monoclinic HfO$_2$ (space group No. 14), La–La complex (La$_{\mathrm{Hf}}$–La$_{\mathrm{Hf}}$), charge -1, spin 1/2, about C1 symmetry, nucleus: Hf with 7 O at 2.06 to 2.20 Å, 2.16 Å from the atom with the most spin
functional: r2SCAN on HSE06 geometries
remark: this charge is never the stable one
net spin within the atom's Voronoi cell: -0.015 electrons